DFT results

amorphous In-Ga oxide (In:Ga = 1:2), In atom (bonded to 5 O; 3.59 Å from the defect) at an O vacancy (charge 0; the missing O was bonded to 3 In and 1 Ga; nearest metals Ga at 1.8 Å, In at 2.0 Å, In at 2.0 Å, In at 2.8 Å and In at 3.6 Å) by HSE06 on r²SCAN geometries (remark: such values missed their lab check, which had only other elements; a learned potential made the glass) => ¹¹⁵In nuclear quadrupole coupling constant (C_Q) 201 MHz
amorphous In-Zn mixed oxide with a molar In-to-Zn ratio of 1:1, O atom (neighbours Zn at 1.97 Å (which has 4 O), Zn at 2.02 Å (4 O), In at 2.15 Å (5 O), In at 2.32 Å (5 O)), defect-free, melt-quenched sample 5 by r²SCAN ΔSCF (remark: not checked against measurements; a learned potential made the glass) => O 1s core-level binding energy shift relative to the O average in the defect-free film 0.15 eV
B1 magnesium oxide, Rh_Mg center, net spin moment: 1 μB for charge 0, 2 μB for charge -1 by HSE => acceptor level (0/−) above E_v 4.44 eV, acceptor level (0/−) below E_c 2.10 eV
hydroxylated α-Al2O3(0001) (15.3 bridging OH/nm²), ordered monolayer of the aminosilane C16H34F3NSi (O-H* + R-SiMe2(NMe2) → O-SiMe2R* + HNMe2, R = 12,12,12-trifluorododecyl) by rev-vdW-DF2 (remark: this kind of calculation missed its lab check) => packing density with the lowest energy per molecule among 2.04, 2.56 and 3.41 2.56 molecules/nm²